DFT results

According to LDA, In4Se3S in Pm-3m (+3% uniaxial strain parallel to [111]) has a calculated energy gap of 0.00 eV.
At the PBEsol level, CaSrTi2O6 in Pmm2 shows a me* of 0.59 mₑ.
According to HSE06@PBE, PbBi4Te7 in P-3m1 (remark: doubtful: the step to a band edge, which was taken from another method's bands, may not hold here) has a calculated energy gap of 0.59 eV. Measurements on it find a band gap of 0.2 eV.
At the PBE level, CdRuP2 in R3m shows a DOS near EF (about ±0.2 eV) of 0.808 states/eV per atom and a Fermi velocity averaged over the Fermi surface of 3.667 10⁵ m/s.
According to PBEsol, Ni7Ge2Si2 in P3m1 (P = 4 GPa) has a calculated energy gap of 0.00 eV.
According to vdW-DF-C09, BiNbO4 in P-4m2 (remark: doubtful: it includes the strain energy of another functional's geometry) has a formation energy per atom of -2.11 eV/atom.
At the PBE level, La6Rh4Co13 in Im-3m shows a largest local magnetic moment (spin contribution) of 1.470 μB.
At the HSE06@PBE level, Mg4GeSiO8 in P3m1 (-0.8% uniaxial strain parallel to [0001]) shows a calculated energy gap of 5.97 eV.
According to PET-OMat-S (machine-learned potential), Ni2Cu3Al2 in R3m has an atomic volume of 12.4 A^3/atom.
At the r²SCAN level, Hf2MoNbN4 in P-6m2 shows a mass per unit volume of 11.46 g/cm^3, an average distance from each atom to its closest neighbor of 2.209 Å, a unit cell dimension a of 3.013 Å, a unit-cell parameter c of 11.10 Å and an average nearest-neighbor distance at the 6-coordinate Mo site of 2.190 Å.
According to revPBE, Pb3Ti2ZrO9 in P4/mmm has a formation energy per atom of -2.34 eV/atom.
At the PBE+D3(BJ) level, 1T-NbTe2 in P-3m1 shows a product of resistivity and electron mean free path along the c direction of 27.83 10⁻¹⁶ Ω m².
According to rev-vdW-DF2, Sb3B5N8 in Pmm2 (P = 1 GPa) has an atomic volume of 12.3 A^3/atom.
At the rev-vdW-DF2 level, PtPdSe3S in P21 (+3% uniaxial strain parallel to [010]) shows a distance from Pd to its farthest first-shell neighbor of 2.482 Å and an average transverse strain of -1.374 %.
According to PET-OMat-S (machine-learned potential), NbVO5 in Cm has an atomic volume of 13.8 A^3/atom.
According to PET-OMAD-S (machine-learned potential), In3Al4As3Sb4 in R3m has an elastic stiffness c44 of 21.43 GPa.
At the SevenNet-0 (machine-learned potential) level, Cs2TlGaCl6 in Fm-3m shows an atomic volume of 33.1 A^3/atom.
According to HSE06@PBE, InGaS2 in P-6m2 has a calculated smallest direct gap of 1.911 eV.
According to LDA, LaTaO4 in Cmc21 (remark: doubtful) has an orientationally averaged effective hole mass (harmonic average) of 2.043 mₑ.
According to TASK, MgZnGe2O6 in R3 has a calculated smallest direct gap of 5.025 eV.
According to LDA, Mo2Se3Te in Pmn21 has an orientationally averaged effective hole mass (harmonic average) of 1.049 mₑ.
At the SevenNet-l3i5 (machine-learned potential) level, Cs2TlBiI6 in Fm-3m shows a formation energy per atom of -1.07 eV/atom.
According to LDA, SnPtS4 in C2/m (biaxially strained by -2% in the (100) plane) has a calculated smallest direct gap of 1.202 eV.
According to PBE, Ni2Ag3Cu2Ga in Pmmm has a unit cell dimension a of 3.824 Å, a unit cell dimension b of 4.055 Å, a unit-cell parameter c of 7.317 Å, a mass per unit volume of 9.335 g/cm^3, an average distance from each atom to its closest neighbor of 2.621 Å and a d_min(Cu–first shell) of 2.633 Å.